DFT results

With DFT (PBE), we obtain for a (11-20)-oriented LiNbO3-type magnesium metasilicate surface (9.8 Å film) an E_vac − E_CBM of 3.12 eV.
Calculations on a gallium substitutional on silicon (Ga_{Si}) in ZnSiN₂ (zinc silicon nitride) (space group R3m) (1 in 7) with HSE06 hybrid DFT yield a calculated largest Eg near the Fermi energy of 2.023 eV and a calculated energy of the lowest unoccupied state relative to the highest occupied state of 0.000 eV.